Crystal  Symmetry  Case  Theory  Remark  Result  experiment
monoclinic ZrO$_{2}$  -  (010) facet, 10.5 Å thick film  DFT (LDA)  -  ionization energy 3.82 eV  -
cubic Au1 Co3  Pm-3m, cubic  (111) facet, 8.4 Å thick film  DFT (LDA)  doubtful: it includes the strain energy of another functional's geometry  surface energy 2.02 J/m2  -
monoclinic Ge1 N4 Si2  P2$_{1}$/m, monoclinic  (010) facet, 4.4 Å thick film  PBE0@PBE  -  theoretical band gap 2.67 eV  -
Cd5HgS5Se  P31m  As substituting for S (next to 4 Cd), 6.67% As  hybrid DFT (HSE06)  doubtful: the k-mesh, or the interpolation on it, may be too coarse  theoretical widest gap near the Fermi level 0.727 eV  -
hexagonal Hf1 N4 Nb3  P-6m2, hexagonal  neutral oxygen interstitial, 32-atom supercell  DFT (PBEsol)  -  density of states within about 0.4 eV of the Fermi level 0.276 states/eV per atom  -
monoclinic Cd6 S1 Se1 Te4  Cm, monoclinic  -  DFT (PBE)  -  theoretical band gap 0.62 eV  -
ZnCdO2  P4/mmm  (110) surface, 9.0 Å film  DFT (r2SCAN)  -  electron affinity 4.38 eV  -
Ca4HfZr3Te12  P-1  -  DFT (PBEsol)  -  density 5.983 g/cm³; mean distance to the nearest neighbour 2.909 Å; lattice constant a 7.153 Å; lattice constant b 7.817 Å; lattice constant c 10.64 Å; mean distance from Hf to its 6 nearest neighbours 2.857 Å  -
orthorhombic Ba1 O8 Pb1 S2  Pmc2$_{1}$, orthorhombic  neutral sulfur-site vacancy (site 2 of 2), 24-atom supercell  PBE0@PBE  doubtful  theoretical widest gap near the Fermi level 2.282 eV  -
orthorhombic Hf1 O4 W1  Cmmm, orthorhombic  (010) facet, 14.0 Å thick film  DFT (r2SCAN)  -  work function 3.43 eV  -
orthorhombic ordered CdS$_{0.5}$Se$_{0.5}$  Pmn2$_{1}$, orthorhombic  (100) facet, 4.2 Å thick film  DFT (r2SCAN)  -  surface energy 0.34 J/m2  -
Ba1 Si2  -  film with its surfaces parallel to the (11-20) planes, ~10 Å thick, outermost Ba replaced by Sr  DFT (PBE)  -  work function 3.69 eV  -
Al2InGaSb4  P-42m  -  DFT (r2SCAN)  -  formation energy -0.23 eV/atom  -
monoclinic ordered Hf$_{0.5}$Ti$_{0.5}$GeSi  C2, monoclinic  (100) facet, 6.5 Å thick film  DFT (PBEsol)  -  work function 4.21 eV  -
beta-Si$_{3}$N$_{4}$  -  (0001) facet, 4.4 Å thick film  hybrid DFT (HSE06)  -  electron affinity 4.15 eV  Si3N4 (amorphous): electron affinity = 2 eV
GeSiN2O  P21  (100) surface, 9.6 Å film  DFT (PBEsol)  -  surface energy 1.72 J/m2  -